SnHfS4, sheet by LDA → ionization potential 6.63 eV
Ge2PBr, sheet, +2% biaxial strain in its plane by LDA → ionization potential 5.80 eV
HAlO2, sheet, +2.4% in-plane uniaxial strain perpendicular to the shortest lattice vector, other dimensions fixed by HSEsol (remark: doubtful: the run may have ended in a false, metastable or unconverged electronic or spin state) → ionization potential 7.08 eV
SbBiSeTe2, sheet by LDA (remark: doubtful) → ionization potential 5.29 eV
ordered Mo0.25W0.75Se1.5Te0.5, sheet, uniaxial strain of +2% in the sheet plane, transverse to the shortest primitive vector by PBEsol (remark: doubtful) → ionization potential 4.86 eV
WMoTe4, sheet by PBE → ionization potential 4.79 eV
As2Te3, sheet, +4.8% equibiaxial in-plane strain by WC → ionization potential 4.92 eV
WSeTe, sheet by PBE → ionization potential 4.78 eV
ZnSiCl6, sheet by HSE06@PBE → ionization potential 8.54 eV
In2SeS, sheet by PBE (remark: doubtful) → ionization potential 6.25 eV
SnCl2, sheet by SCAN → ionization potential 6.96 eV
BiSbSe3, sheet by WC (remark: doubtful) → ionization potential 5.73 eV